Simulation summary

Calculations on Ca2HfZrP4 (P2/m, no. 10) with GGA-PBEsol yield a mean bond length between the Ca site and its 6 nearest neighbours of 2.831 Å.
Calculations on CaZn4O5 (C2/m, no. 12) with HSE yield a mean bond length between the Ca site and its 6 nearest neighbours of 2.291 Å.
With r²SCAN, we obtain for Ca4TeSI2 (P2/m, no. 10) a mean bond length between the Ca site and its 6 nearest neighbours of 3.129 Å.
Calculations on BaCaSn2Te4 (P2/m, no. 10) with r²SCAN yield a mean bond length between the Ca site and its 6 nearest neighbours of 3.280 Å.
Calculations on CaPb2I6 (C2/m, no. 12) with r2SCAN+rVV10 yield a mean bond length between the Ca site and its 6 nearest neighbours of 3.142 Å.
With r²SCAN, we obtain for Ca2AgCuS4 (C2/m, no. 12) a mean bond length between the Ca site and its 6 nearest neighbours of 2.803 Å.
Calculations on CaCdZnO3 (P2_1/m, no. 11) with r²SCAN yield a mean bond length between the Ca site and its 6 nearest neighbours of 2.341 Å.